Calculated properties

MnFeB2 (#11) by DFT-r2SCAN => crystallographic density Dx 6.67 g/cm³, ΔE vs. competing phases 23 meV per atom, E_coh 5.43 eV/atom, D(EF) 0.41 per eV per atom
Si2N3H (Cmc21) by r2SCAN+rVV10 => crystallographic density Dx 2.77 g/cm³, ΔE vs. competing phases -15 meV per atom, E_coh 5.53 eV/atom